DFT results

Within r2SCAN, LaScZr2P4 (P21/m) (superlattice, 2/2 stacking) is found to have a crystal density of 4.919 g/cm3, an average distance from each atom to its closest neighbor of 2.650 Å, a lattice constant a of 7.829 Å, a lattice parameter b of 3.853 Å, a lattice parameter c of 10.97 Å and an angle β between the conventional lattice vectors a and c of 90.92 °.

Cu3In (P63/mmc) was studied in r2SCAN, where its crystal density equals 9.122 g/cm3, its average distance from each atom to its closest neighbor equals 2.600 Å, its lattice constant a equals 5.483 Å, its lattice parameter c equals 4.272 Å and its mean In–neighbor distance (12 nearest neighbors) equals 2.733 Å.

Within PBEsol, LuVCo4 (F-43m) (remark: doubtful) is found to have a crystal density of 10.19 g/cm3, an average distance from each atom to its closest neighbor of 2.505 Å, a lattice constant a of 6.700 Å and a mean V–neighbor distance (16 nearest neighbors) of 2.809 Å.

LiAuS (Cmcm) was studied in HSE06, where its crystal density equals 5.743 g/cm3, its average distance from each atom to its closest neighbor equals 2.344 Å, its lattice constant a equals 4.490 Å, its lattice parameter b equals 10.31 Å, its lattice parameter c equals 5.893 Å and its mean S–neighbor distance (4 nearest neighbors) equals 2.354 Å.